Calculated properties

When a (11-20) slab of ordered Cd0.5Hg0.5Te (space group P3m1, No. 156) (6.9 Å slab) is calculated with PBEsol, the valence band maximum below the vacuum level is 5.30 eV.

We ran MS-B86bl on a (100) slab of Ga4InP4Sb (space group Imm2, No. 44) (7.9 Å slab) and found that its valence band maximum below the vacuum level is 5.10 eV.

We ran HISS on a (100) slab of ZnTl2F4 (space group I4/mmm, No. 139) (4.1 Å slab) and found that its valence band maximum below the vacuum level is 7.87 eV.

We ran vdW-DF2 on a (010) slab of AlGa2PAs2 (space group Imm2, No. 44) (4.0 Å slab) and found that its valence band maximum below the vacuum level is 5.41 eV.

When a two-dimensional (2D) nanosheet of ordered In0.5Ga0.5Te (space group P3m1, No. 156) (thickness 1 layer) is calculated with HSEsol (remark: doubtful: this k-mesh is coarse for a metal), the valence band maximum below the vacuum level is 5.80 eV.

We ran HSE06 on the (10-11) surface of CoAs2O6 (space group P-31m) (12.1 Å film) (remark: not the ground state) and found that its valence band maximum below the vacuum level is 8.42 eV.

When the (100) surface of Na3Tl2Br5 (space group C2/m) (18.9 Å film) is calculated with PBEsol, the valence band maximum below the vacuum level is 6.08 eV.

We ran r2SCAN+SOC on the (110) surface of RbK2P (space group Fm-3m) (16.8 Å film) and found that its valence band maximum below the vacuum level is 2.44 eV.